When the initial uptake of HfCl4 after the inhibitor HCOOH (100 Pa; a layer with a one-molecule gap in each cell wherever it stays) on W(110) (bare) against a-Si3N4 terminated by NH2 at 4.3 per nm² and NH at 4.3 per nm² (p_precursor = 10 Pa) is calculated with transition-state theory on r2SCAN+rVV10 (no better than guessing on published processes) (remark: this method missed its lab check on sticking probabilities; first steps on ideal surfaces, not a film's selectivity; one patch of a glass that a learned potential made; the slab has a lower form; this approach missed its lab check on selectivity; uptake on Si3N4 is rough; uptake on W(110) is rough), the log10 of the uptake rate on W(110) over that on Si3N4 (150 °C) is 0.0.